Calculated properties

crystal & system & theory & remark & binding energy E$_b$ of the titanium 2p3/2 level with respect to the Fermi energy after calibration to one experimental line [eV] \\
\hline
bare, unpassivated (100) TiN & surface Ti atom (bonded to 5 N, and to O of the adsorbate; 0.1 Å below the adsorbate-free surface's top heavy atom) beside intact adsorbed HCOOH, 0.86 nm⁻² coverage & r2SCAN ΔSCF on r2SCAN+rVV10 geometries & its lab check passed, but had no case like this; its calibration, in a metal, may not carry over; at best metastable, as a reacted form is lower & 454.91 \\
clean C54-TiSi$_2$(001) & surface Ti atom (bonded to H and 8 Si, and to P of the adsorbate; level with the adsorbate-free surface's top heavy atom) beside reacted PH3 (split into PH2 (on Si and Ti) and H (on Si and Ti)), 0.64 nm⁻² coverage & r2SCAN ΔSCF on r2SCAN+rVV10 geometries & its lab check passed, but had no case like this; the thin slab distorts; the surface is metastable, as it has a lower form; its calibration, in a metal, may not carry over; other products may be lower & 453.85 \\